formula & symmetry & method & result \\
\hline
La2MoO6 & I4_1/acd & DFT-r2SCAN & modulus of the molybdenum nuclear quadrupole coupling e²Qq/h 5.47 MHz; position of the highest-frequency peak in the molybdenum NQR spectrum 1.64 MHz \\
Cs2EuV4O12 & P4/mmm & DFT-r2SCAN & modulus of the vanadium nuclear quadrupole coupling e²Qq/h 4.75 MHz; position of the highest-frequency peak in the vanadium NQR spectrum 0.919 MHz \\